Computed values

SiH3Cl* → SiH2Cl* + H* step on Co/Si-terminated CoSi(100) carrying 0.6 preadsorbed 1,4-diisopropyl-1,4-diazabutadiene (iPr-dad) ligands per nm², 1.56 nm² cell, iPr-dad: 1,4-diisopropyl-1,4-diazabutadiene
functional: optB88-vdW//rev-vdW-DF2
remark: the same calculation in rev-vdW-DF2 missed its lab check on clean surfaces' barriers
activation energy of the reverse reaction from the separately adsorbed products: 0.52 eV
TS energy vs. gas-phase reactant: -1.32 eV